First-principles data

Ba substituting for Rb (6-fold site) in Rb3RhH6 (Fm-3m) (1 in 12) was studied in PBEsol (remark: doubtful), where its substitution energy equals 0.89 eV.

A substitutional indium impurity at the gallium site (6-fold site) in BaIr2Ga3 (Cmcm) (substituted fraction x = 1/12) was studied in LAK (remark: doubtful: it includes the strain energy of another functional's geometry), where its substitution energy equals 0.70 eV.

A substitutional antimony impurity at the silicon site (site 1 of 3) in Co2MoSi3 (R3m) (substituted fraction x = 1/12) was studied in r²SCAN+rVV10, where its substitution energy equals 1.85 eV.

Au substituting for Li in ferroelectric LiNbO3 (R3c) (1 in 8) was studied in PBEsol, where its substitution energy equals 5.52 eV.

Ga substituting for Ge (site 3 of 3) in Sn3Ge3Se2Te4 (P1) (1 in 6) was studied in r²SCAN+rVV10, where its substitution energy equals -0.29 eV.

A substitutional aluminum impurity at the nickel site in Ni3In2Se2 shandite (substituted fraction x = 1/12) was studied in MACE-MPA-0 (machine-learned potential), where its substitution energy equals 0.20 eV.

A substitutional cadmium impurity at the platinum site in platinum monosulfide (P4_2/mmc) (substituted fraction x = 1/16) was studied in r²SCAN, where its substitution energy equals 0.14 eV.

Within optB88-vdW, a substitutional tungsten impurity at the niobium site in ZrNbRuC (P-6m2) (substituted fraction x = 1/8) (remark: doubtful: it includes the strain energy of another functional's geometry) is found to have a substitution energy of 0.74 eV.